Calculated properties

Task: estimate the binary-encounter-Bethe (BEB) theory on Hartree-Fock orbitals with an ωB97M-V threshold result for gaseous CNMe (name: methyl isocyanide) (remark: not checked against measurements).
Answer: electron-impact ionization rate coefficient (Maxwellian electrons, kT = 2 eV) 7.2e-17 m³/s, electron-impact ionization rate coefficient (Maxwellian electrons, kT = 3 eV) 7.6e-16 m³/s, electron-impact ionization rate coefficient (Maxwellian electrons, kT = 5 eV) 6e-15 m³/s and electron-impact ionization rate coefficient (Maxwellian electrons, kT = 10 eV) 3.6e-14 m³/s

Task: estimate the RPBE result for the coincidence interface of Cu(111) with Ti(0001) (surface cell ratio 4:3, misorientation 30°, Ti strain ε1 = -0.6%, ε2 = -0.6%) (remark: not checked against measurements; an idealized interface).
Answer: work of cleaving inside the Cu, leaving its interfacial layer attached 2.06 J/m²